We ran Stillinger-Weber (force field) on HgCd₅S₃Te₃ (No. 8) (-0.8% (001) biaxial strain) and found that its E(ε) − E(0) is 0.995 meV per atom and its ⟨σ_∥⟩ (tension positive) is -0.693 GPa.

When Ta₂ScYO₈ (No. 82) is calculated with HSE06 hybrid DFT, the theoretical VBM–CBM gap is 5.58 eV.

We ran SCAN on TlRhFeZr (No. 216) and found that its formation energy from the elements is -0.19 eV per atom.

We ran HSE06 hybrid DFT on NiLaO₆Br (No. 149) (remark: not the ground state; doubtful: two programs disagree under PBEsol) and found that its magnetic moment per atom is 0.22 μB/atom.

We ran PET-MAD-S 1.6 (machine-learned potential) on WAs₂ (No. 12) and found that its formation energy from the elements is -0.08 eV per atom.

When Ca2Li2STeF2 (P4mm) is calculated with rev-vdW-DF2, the mean atomic volume is 17.6 Å3/atom.

When Cd2Zn4S5Te (P3) (on the lattice of Mg2Zn4S5Te) is calculated with HSE06 hybrid DFT, the theoretical VBM–CBM gap is 2.82 eV.

When SnZnSb₂ (No. 122) (uniaxial strain ε = +2.4% along [110]) is calculated with HISS, the mean atomic volume is 31.5 Å3/atom.

We ran PET-OMat-S (machine-learned potential) on LiTaRuSi (F-43m) and found that its bulk modulus B is 185 GPa.

We ran HSE06 hybrid DFT on BaLi₂SiO₄ (No. 121) and found that its theoretical VBM–CBM gap is 6.41 eV.

When LiLa2NbO6 (P21/c) (-2.4% biaxial strain in the (001) plane) is calculated with r2SCAN meta-GGA, the theoretical VBM–CBM gap is 4.03 eV.

When C2H6Cd (P21/c) is calculated with PET-OMAD-S+D3(BJ) (machine-learned potential) (remark: without LO-TO splitting), the ω_max(Γ) is 3059 1/cm.

When CdGaBiSe (R3m) is calculated with PET-OMat-S (machine-learned potential) (remark: without LO-TO splitting), the ω_max(Γ) is 204 1/cm.

When Ga₄Ir₂Mn (No. 166) is calculated with MACE-MPA-0 (machine-learned potential), the mean atomic volume is 15.4 Å3/atom.

We ran r2SCAN meta-GGA on Ir2InB (Cmcm) (+1% uniaxial strain along [010]) and found that its theoretical VBM–CBM gap is 0.00 eV.

We ran MACE-MPA-0 (machine-learned potential) on RuMnGdGe₂ (No. 119) (remark: not the ground state) and found that its formation energy from the elements is -0.60 eV per atom.

When 2H-AlCuO₂ (uniaxial strain ε = +0.8% along [11-20]) is calculated with r2SCAN meta-GGA, the E(ε) − E(0) is 0.511 meV per atom and the uniaxial stress σ (positive in tension) is 2.311 GPa.

When ScNaCs₂Cl₆ double perovskite (No. 225) (+1% (001) biaxial strain) is calculated with DFT (PBEsol), the mean atomic volume is 28.7 Å3/atom.

When MoW₃Ge₂Si₆ (No. 6) (uniaxial strain ε = +3% along [010]) is calculated with r2SCAN meta-GGA, the N(E) within ~0.4 eV of E_F is 0.128 states/eV per atom, the E(ε) − E(0) is 15.62 meV per atom and the uniaxial stress σ (positive in tension) is 11.94 GPa.

When NiRu₉ (No. 187) is calculated with DFT-LDA (remark: doubtful: it includes the strain energy of another functional's geometry), the formation energy from the elements is 0.05 eV per atom.

When SnMgPb₂Se₂S₂ (No. 6) is calculated with DFT (PBEsol), the theoretical VBM–CBM gap is 0.00 eV.

When Al₃Cu₂Rh (No. 164) is calculated with DFT (PBEsol), the N(E) within ~0.2 eV of E_F is 0.227 states/eV per atom, the arithmetic mean of the Voigt and Reuss shear moduli is 64.88 GPa, the modulus of elasticity (Hill average) is 171.4 GPa, the second-order elastic constant C11 is 277.4 GPa, the second-order elastic constant C12 is 120.1 GPa and the second-order elastic constant C13 is 82.28 GPa.

When M'-TaYO₄ (No. 13) (sheared by +2.4% between the [100] and [010] axes) is calculated with DFT (PBEsol), the E(ε) − E(0) is 1.585 meV per atom and the τ is 1.749 GPa.

When CrIr3 (Pm-3m) (+0.75% uniaxial strain along [111]) is calculated with PET-OMat-S (machine-learned potential), the E(ε) − E(0) is 1.430 meV per atom and the uniaxial stress σ (positive in tension) is 4.371 GPa.